- AsEt3 adsorbed on bare Cu(111), 0.67 intact molecules per nm²: r2SCAN+rVV10 shortest bond from adsorbate As to surface Cu 2.36 Å, largest change in As-C bond length on adsorption -0.015 Å
- the reaction Al(CH3)3* + RhCl(PF3)2* → Al(CH3)3Cl* + Rh(PF3)2* on Al/Rh-terminated RhAl(110): r2SCAN+rVV10//rev-vdW-DF2 (remark: this method puts whole depositions too far uphill; a pose with a barely broken bond is lower) reaction energy with each species adsorbed separately -0.42 eV
- gas-phase dissociative ionization e⁻ + Si(OH)(OMe)3 → Si(OH)(OMe)2 + OCH3⁺ (rearranged) + 2 e⁻: ωB97M-V//ωB97X-D3(BJ) (remark: not checked against measurements) thermochemical reaction threshold ΔE(0 K) 12.52 eV
- interstitial H in amorphous In-Ga-Zn oxide (In:Ga:Zn = 3:2:1), mean over sites: HSE06 (relaxed in HSE06) (remark: a learned potential made the glass; not checked against measurements; the RPA puts such levels lower in energy) depth of the (+1/-1) level below the conduction band edge with only the hydride included in charge state -1 -0.98 eV
- amorphous In-Ga-Zn-O (In:Ga:Zn = 1:2:1), O atom (bonded to 1 In and 2 Ga at 1.85 to 2.23 Å) (the lower in coupling of 2 such), non-defective cell, melt-quench realization 1: r2SCAN with semicore states (remark: such values missed their lab check; a learned potential made the glass) ¹⁷O QCC (C_Q) 4.50 MHz
- O vacancy near the interface of a HfO₂ and SiO₂ bilayer on Si(110), HfO₂ outermost, 0.5 Å into the amorphous SiO2 from interface 1, the upper (110) face of Si against SiO2, total charge 0, reaction: Si-Si + H2 → Si-H + H-Si: RPBE (remark: one path at one site in one model; not checked against measurements) forward energy barrier 1.09 eV, activation energy for the reverse reaction, Ea,r 1.78 eV, reaction energy, ΔE -0.69 eV
- gas-phase dissociative ionization e⁻ + Al(CH2tBu)Cl2 → Al(CH2tBu)Cl⁺ + Cl + 2 e⁻: B2GP-PLYP-D3(BJ)//ωB97X-D3(BJ) (remark: not checked against measurements) thermochemical reaction threshold ΔE(0 K) 11.43 eV
- otherwise hydrogen-covered germanium (110) face, band of the antisymmetric Si-H stretch of SiH3 bonded to Ge (one mode per cell) at the reacting site before the step SiH3* → SiH* + H2(g) (at two bonded surface atoms (Ge-SiH3 and Ge-H)), cell covering 1.4 square nanometres: r2SCAN+rVV10 (remark: not checked against measurements; this method's intensities are noisy on Si and Ge, and weak ones by twofold or more) IR intensity per cell from the dynamic dipole normal to the surface 0.0 km/mol
- amorphous Al₂O₃ with 7.2×10¹⁴ OH/cm², reaction O-H* + WCl5 → O-WCl4* + HCl at a full inhibitor layer of (dimethylamino)trimethylsilane (bound by SiMe3(NMe2) + H* → SiC3H9* + C2H7N; 2.7 per nm²), less one molecule per cell,, 1.11 nm² supercell, gas pressure 10 Pa: transition-state theory on HSE06-D3(BJ)//r2SCAN+rVV10 (remark: not checked against measurements; an unconfirmed saddle; one patch of a glass that a learned potential made; the slab has a lower form; with estimated vibrations) Arrhenius parameter Ea for the rate constant from the adsorbed state at 400 °C 0.22 eV, log10[k(400 °C)/s⁻¹] for the adsorbed precursor state reacting 12.2, log kb (base 10, backward reaction, s⁻¹) at 400 °C 8.2, log10 of the reaction probability per surface collision at 400 °C 0.0
- disilicon dinitride oxide (#36), nitrogen vacancy next to a silicon vacancy, charge +1, spin 1, about C1 symmetry, nucleus: Si with 2 O at 1.63 to 1.64 Å and 2 N at 1.72 to 1.93 Å, part of the defect, 3.31 Å from the atom with the most spin: HSE06 (remark: the isotropic part lacks core polarization) isotropic hyperfine constant a(²⁹Si) -8.19 MHz, axial component b of the ²⁹Si hyperfine tensor (A∥ = a + 2b) -1.59 MHz
- amorphous In-Ga-Zn-O (In:Ga:Zn = 1:3:6), Ga atom (bonded to 4 O at 1.78 to 1.91 Å), non-defective cell, melt-quench realization 2: r2SCAN with semicore states (remark: such values missed their lab check; a learned potential made the glass) gallium-71 quadrupolar coupling C_Q 19.1 MHz
- unimolecular decomposition of AuBr₃(g) to AuBr₂(g) and Br(g): CCSD(T)//ωB97X-D3(BJ) (remark: not checked against measurements; includes a large, rough spin-orbit shift) BDE at 0 K 0.93 eV
- Ga-doped rutile TiO₂ with 2 Ga replacing Ti and 1 O vacancy per 8 formula units, most stable candidate in the search, 0% biaxially strained (110) layer with monoclinic Cm symmetry: r2SCAN+rVV10 (remark: not checked against measurements; for one orientation of the dopants) O-projected weight of the valence band edge 0.98, Ti character of the CBM 0.88, Ga character of the CBM 0.06, O character of the CBM 0.06
- single gas-phase pair of neutral In and Pt atoms, different orbitals for different spins, lowest state found: scalar-relativistic r2SCAN spin-squared expectation value ⟨S²⟩ at 1.5 Å 0.76, spin-squared expectation value ⟨S²⟩ at 1.6 Å 0.76, spin-squared expectation value ⟨S²⟩ at 1.8 Å 0.76, spin-squared expectation value ⟨S²⟩ at 2 Å 0.76, spin-squared expectation value ⟨S²⟩ at 2.2 Å 0.76
- bixbyite indium oxide, zinc-for-indium substitution, charge +1, spin 1, on the In site with 6 O at a mean 2.19 Å, about C2 symmetry, nucleus: O with 3 In at 2.16 to 2.27 Å, with the most spin, mean of 2 alike: HSE06 (remark: a lower, rearranged state exists) p-orbital spin population in the atom's PAW sphere 0.656 electrons
- Al₀.₆₇Sc₀.₃₃N:Zn (rock salt, 6.25 cation% Zn, 2.08% of N sites vacant for charge compensation), stress-free, Al₂₉Sc₁₆Zn₃N₄₇ SQS supercell, one configuration: r2SCAN+rVV10 (remark: this method missed its lab check) ΔE relative to wurtzite 98.3 meV per formula unit
- interstitial hydrogen at the (103)/[010] symmetric tilt boundary in MoSi₂ (C11b structure), most favorable interstitial site, 1 solute per 0.99 nm² of boundary: r²SCAN (remark: not checked against measurements) solute segregation energy from a bulk interstitial position in MoSi₂ (negative for binding) 0.00 eV
- β-silicon nitride (#176), magnesium in an interstitial position, in the q = +2 charge state: r2SCAN + T-matrix (remark: not checked against measurements; the defect's scattering is probably a little low; a weak resonance can come from the cell's size; this method makes the pure crystal's conductivity far too high; rough, as an atom is too loosely held to be harmonic) phonon-scattering resonance frequency f_res 3.1 THz
- elementary step SiClI₃* + * → SiClI₂* + I* on C54-TiSi₂(111) with Si termination: rev-vdW-DF2 (remark: this method missed its lab check) energy barrier for the surface reaction from the adsorbed initial state 0.13 eV, transition-state level on the energy profile, with the gas-phase reactant as zero -0.60 eV
- O-deficient, Sr-doped monoclinic HfO₂ (P21/c), 3.12% of cation sites holding Sr and 1.56% of O sites empty for charge neutrality, epitaxially strained to the (001) plane of the polar phase at -3% biaxial strain, in its own lowest-energy orientation, single Hf₃₁SrO₆₃ SQS: r2SCAN+rVV10 mass density 10.397 g/cm^3, effective polar optical phonon frequency 361 1/cm
- H-occupied O vacancy in amorphous Ga-Zn oxide with Ga:Zn = 2:1, averaged over sites: r²SCAN (remark: a learned potential made the glass; not checked against measurements) reaction energy per H atom for vacancy filling by H₂ gas (negative if favourable), vacancy charge 0 empty and +1 filled, EF at the conduction band minimum -0.16 eV, reaction energy per H atom for vacancy filling by H₂ gas (negative if favourable), vacancy charge +2 empty and +1 filled, EF at the conduction band minimum -0.71 eV
- amorphous In-Ga-Zn-O (In:Ga:Zn = 2:1:2), O atom (neighbours Ga at 1.87 Å (which has 4 O), Zn at 1.94 Å (4 O), Zn at 2.06 Å (4 O), Zn at 2.09 Å (4 O)), quenched sample #4, defects: none, rearranged to lower energy, broadening: 1 eV, energy calibration: measured ZnO peak: LAK with a full core hole on r2SCAN geometries (remark: such values missed their lab check; a learned potential made the glass) oxygen K-edge photoabsorption onset (defined by σ reaching 0.25 Mb) 532.61 eV, O K-edge XAS centroid (528–548 eV) 538.45 eV, O K-edge XANES peak energy (peak 1 of 3) 535.2 eV, energy position of oxygen K-edge XANES peak 2 of 3 536.7 eV, energy position of peak 3 of 3 in the O K-edge absorption spectrum 542.3 eV
- clean (110) surface of molybdenum, MoO2Cl2 adsorbed on a full inhibitor layer of ethanol (bound by EtOH → C2H5O* + ½ H2; 5.9 per nm²), cell footprint 1.54 nm²: r2SCAN+rVV10 (remark: not checked against measurements; it binds more strongly between the inhibitors; the adsorbed precursor is ionized, so this holds only at about one per cell) molecular adsorption energy (negative if bound) -1.24 eV
- amorphous In-Ga-Zn-O (In:Ga:Zn = 2:1:1), O atom (bonded to 3 In and 1 Ga; to 3 In without the defect; 2.67 Å from the defect) at interstitial H (charge -1; as H on metal; nearest metals In at 1.9 Å, In at 1.9 Å, In at 2.9 Å, Zn at 3.3 Å and Ga at 3.4 Å): r²SCAN (remark: not checked against measurements; a learned potential made the glass; usually not the lowest form at this charge; without the cell's charged background, about 0.2 eV higher per unit of positive charge; with the core hole its sign may differ) initial-state O 1s core-level shift (CLS) from the mean O binding energy in the defect-free film -0.64 eV, O 1s binding energy shift in the initial-state approximation, relative to the same atom without the defect -0.44 eV